DFT results

With DFT-LDA, we obtain for Zr_Ta in 2H-tantalum diselenide (7.14% Zr) (remark: doubtful: the cells may differ in a second way, such as a distortion that only some of them made, so their differences needn't come from the stated change) a density of states within about 0.4 eV of the Fermi level of 0.620 states/eV per atom. Calculations on Ga4PtRu2 [I4/mmm] with DFT (PBEsol) yield a density of states within about 0.4 eV of the Fermi level of 0.415 states/eV per atom. With r2SCAN meta-GGA, we obtain for Ge4Sn [Imma] a density of states within about 0.4 eV of the Fermi level of 0.045 states/eV per atom. Calculations on In4Ir3Rh [I4/mmm] with DFT-LDA yield a density of states within about 0.4 eV of the Fermi level of 0.499 states/eV per atom. With rMS-RPBEl, we obtain for HfPt4ScSi2 [Amm2] a density of states within about 0.4 eV of the Fermi level of 0.321 states/eV per atom. Calculations on In4Ir2Y3 [P-6] with DFT-LDA yield a density of states within about 0.4 eV of the Fermi level of 0.581 states/eV per atom. Calculations on Ni_Ag in AgCu4Ti3 [Pmm2] (1 in 4) with HSE12s yield a density of states within about 0.4 eV of the Fermi level of 0.605 states/eV per atom. With v2-sregTM, we obtain for Ge substituting for Al in Sc9ZrAl2 [P4/mmm] (1 in 4) a density of states within about 0.4 eV of the Fermi level of 1.345 states/eV per atom.